Calculated properties

cubic beryllium telluride (BeTe) [F-43m, no. 216], under biaxial strain of -0.8% in the (111) plane / LDA+SOC / mean electron effective mass 0.35 m_e